Computed values

At the r2SCAN+SOC level, tetragonal MnRh2Cd4 (No. 123) shows a DOS near E_F (about ±0.4 eV) of 0.452 states/eV per atom, a largest local magnetic moment (spin contribution) of 4.128 Bohr magnetons and a maximum absolute m_orb over all atomic sites of 0.011 Bohr magnetons.

According to PET-OMat-S (machine-learned potential), Zr6In2N (P4/mmm) has an isotropic shear modulus μ (Hill approximation) of 44.84 GPa, a Young's modulus E in the Hill approximation of 118.8 GPa, a C11 of 169.5 GPa, a C12 of 90.40 GPa, a C13 of 90.62 GPa and a C33 of 140.9 GPa.

At the PBEsol level, V5Mo3 (P4/mmm) shows a DOS near E_F (about ±0.2 eV) of 1.000 states/eV per atom.

At the DD-RSH-CAM level, trigonal BaTiAs2O8 (No. 147) shows a calculated lowest direct bandgap of 6.462 eV and a 50th-percentile optical transition energy of 12.14 eV.

According to PBEsol+DMFT, monoclinic Pd3Si4 (No. 12) (ε_biax = +3% in the (100) plane) has a calculated band gap of 0.00 eV.

According to PBEsol, tetragonal Sr2Cu2MgO2Se2 (No. 139) (at a pressure of 4 GPa) has a harmonic mean of the directional hole effective masses of 0.502 m₀.

At the HSE06 level, tetragonal MnPt5Sb (No. 123) shows a total magnetic moment per atom of 0.70 Bohr magnetons per atom.

According to PBEsol+SOC, tetragonal UPd5Al2 (No. 139) (+2.25% (110) biaxial strain, out-of-plane dimension fixed) has a DOS near E_F (about ±0.2 eV) of 1.061 states/eV per atom, a largest local magnetic moment (spin contribution) of 1.676 Bohr magnetons and a maximum absolute m_orb over all atomic sites of 3.023 Bohr magnetons.

At the LDA level, rhombohedral Ag3Au3Sn2 (No. 160) (remark: doubtful: it includes the strain energy of another functional's geometry) shows an E_form of -0.03 eV atom⁻¹.

At the r2SCAN level, cubic Rb3CrH6 (No. 225) shows a bulk modulus B of 23 GPa.

At the HSEsol level, orthorhombic CrSn2TaO8 (No. 71) shows a calculated band gap of 3.08 eV.

According to PET-OMAD-S (machine-learned potential), tetragonal PtS (No. 131) has a lowest optical phonon frequency at Γ (imaginary shown as negative) of 105.4 cm^-1.

At the SevenNet-l3i5 (machine-learned potential) level, orthorhombic Cd4OS3 (No. 31) shows a lowest optical phonon frequency at Γ (imaginary shown as negative) of 43.17 cm^-1.

At the GLLB-SC level, monoclinic Ba2SrMgS4 (No. 10) shows a harmonic mean of the directional hole effective masses of 0.679 m₀.

At the MACE-MPA-0 (machine-learned potential) level, monoclinic HfTi2Se6 (No. 12) (ε_biax = -1.6% in the (001) plane) shows an atomic volume of 23.9 Å³/atom.

At the PBEsol level, tetragonal SrSb4O6Br2 (No. 139) (ε_biax = -0.75% in the (001) plane) shows a calculated band gap of 0.00 eV.

At the HSE06 level, tetragonal SrAg2CuF8 (No. 82) shows a largest local magnetic moment (spin contribution) of 0.801 Bohr magnetons.

According to PBEsol, orthorhombic LaFeO3 (No. 74) (remark: doubtful) has an energy difference ΔE with respect to the P4/mbm phase of -7.690 meV/atom.

According to MACE-MPA-0 (machine-learned potential), Nb3TiO8 (Pmmm) (remark: without LO-TO splitting) has a maximum zone-center phonon frequency (no LO-TO splitting) of 562 cm^-1.

According to HSE06, tetragonal Be2GeSiAs4 (No. 82) has a length of lattice vector a of 7.575 Å, a b lattice parameter of 10.72 Å, a lattice parameter c of 5.357 Å, a D_calc of 4.516 g/cc and an average nearest-neighbour interatomic distance of 2.285 Å.

At the HSE06 level, rhombohedral Cu3Se2 (No. 155) (ε_biax = +2.4% in the (0001) plane) shows a DOS near E_F (about ±0.2 eV) of 0.518 states/eV per atom.

At the MACE-MPA-0 (machine-learned potential) level, MoCo7 (P-6m2) shows an atomic volume of 11.3 Å³/atom.

At the r2SCAN level, trigonal AuPbBi (No. 156) (+2% (0001) biaxial strain, out-of-plane dimension fixed) (remark: doubtful) shows an E_strained − E_unstrained of 3.579 meV/atom.

At the LDA level, triclinic C10H20MgO12 (No. 2) shows an average electron effective mass of 2.01 m₀.